Be3Si2O7 (No. 155) was studied in r2SCAN meta-GGA, where its bulk modulus B_0 equals 102 GPa.